{"formula": "Hf₂ZrTa₃Mn₆", "sg": "Cmmm", "xc": "PBEsol", "density of states N(E) averaged over approximately E_F ± 0.4 eV [states/eV per atom]": 0.857, "spin polarisation of the electronic states near the Fermi level [%]": -15.76, "largest on-site spin moment [μ_B]": 0.266}